Simulation summary

Compound; Symmetry; System; Functional; Remark; Highest phonon wavenumber at q = 0 (without LO–TO splitting) [cm^-1]
Cu2CdSnSeTe3; Cm; -1.5% uniaxial strain along [010]; PBEsol; without LO-TO splitting; 201